harmonic transition-state theory on rev-vdW-DF2 predicts that the elementary step AlCl2F* + * → AlClF* + Cl* on Ni2Al3(10-11) with Al termination (remark: this method missed its lab check on barriers) has a log10(k_f/s⁻¹) at 200 °C of 8.0, a log10(k_f/s⁻¹) at 300 °C of 8.9, a log10(k_f/s⁻¹) at 400 °C of 9.5, a base-10 logarithm of the per-site reverse rate constant in s⁻¹ at 300 °C and unit coverages of 9.6 and a log10 of the reactive sticking probability at 300 °C of 0.0.

ωB97M-V/SMD//B3LYP-D4 predicts that the Si(NHSiH3)(OH)2-NHSiH3 cluster (model of Si3N4) at the intermediate of aqueous Si-N bond cleavage by the H2PO4⁻ anion (3 further explicit waters, etchant at 1 mol/L, associative path; at this point: adduct) has a Si-N Wiberg bond order (bond to the leaving group) of 0.37, an IAO partial charge of the central Si of 1.80 e and a partial charge on the leaving nitrogen from intrinsic atomic orbital analysis of -0.94 e.